{"formula": "CaBiS2Br", "sg": "C2/m", "xc": "MACE-MPA-0 (machine-learned potential)", "remark": "without LO-TO splitting", "maximum zone-center phonon frequency (no LO-TO splitting) [cm^-1]": 305}
{"formula": "MgTa2S4", "sg": "Pnnm", "xc": "SOGGA", "calculated band gap Eg [eV]": 0.42}